Computed values

formula & symmetry & functional & net magnetic moment [μB/atom] \\
\hline
EuK2Si4O10 & P-1 & r2SCAN meta-GGA & 0.00 \\
intermetallic LaZr2Zn9 & R-3m & r2SCAN meta-GGA & 0.19 \\
Co2MnSe4 & C2/m & r2SCAN meta-GGA & 0.71 \\
Co2TaS3 (cobalt tantalum sulfide) & P21/m & r2SCAN+rVV10 & 0.00 \\